formula & space group & theory & atomic volume [Å3/atom] \\
\hline
C₁₂H₁₇ClFNO & P2₁ & r2SCAN+rVV10 & 8.7 \\
La₄O & Pm3̄m & r2SCAN+rVV10 & 27.6 \\
LaLi₂AtO₆ & R3̄ & DFT (r2SCAN) & 13.3 \\
Mn₂PbRbCl₈ & P3̄ & r2SCAN+U+rVV10 & 28.2 \\
NpCa₂F₈ & I4/mmm & r2SCAN+U & 14.9 \\
Ag₃IrMg₆ & P2₁/m & DFT (r2SCAN) & 17.8 \\
Sn₄AuAg₃Ba₂ & P4̄m2 & DFT (r2SCAN) & 26.7 \\
Nb2Mn12P7 & P-6 & DFT (r2SCAN) & 12.6 \\